Calculated properties

r²SCAN+rVV10 run on a single Nb adatom on bare GaN(10-10) (remark: the adatom is metastable, as it's lower once it enters or rearranges the surface) finished: minimum adatom–N distance in the ground-state adsorption geometry = 1.94 Å, h_ad at the global-minimum site (zero at the clean surface's outermost atom) = 1.26 Å, Bader partial charge at the energetically preferred site = 1.48 e, absolute Hirshfeld spin moment of the adatom at its most stable site = 0.92 μB
optB86b-vdW run on a bilayer of GaSe-type Ga2SSe (Se-Ga-Ga-S from the bottom) on HfS2 in AbC BccB stacking, sites lettered from the bottom, anions in capitals, strained to a common lattice (remark: not checked against measurements) finished: energy of the valence band top measured from the vacuum level above = -6.269 eV, vacuum-aligned CBM (top-side vacuum reference) = -5.484 eV
HSE06 on r²SCAN+rVV10 geometries run on layered hexagonal (held flat) GaN with Mg on 6.25% of the cation sites and W on 2.08% of the cation sites, stress-free, one quasi-random Ga44Mg3WN48 cell (remark: not checked against measurements) finished: relative energy with respect to the wurtzite phase = 415.7 meV per formula unit
rev-vdW-DF2 run on bond scission in Mo(NH2)(PF3)3* to give Mo(NH2)(PF3)2* and PF3* on a β-Mo2N(001) slab terminated by Mo and N atoms (remark: this method puts whole depositions too far uphill) finished: reaction energy relative to isolated adsorbed species, without coadsorbate interactions = 0.29 eV